1. HfVGe (I4/mmm), (110) surface: r²SCAN work function 4.1 eV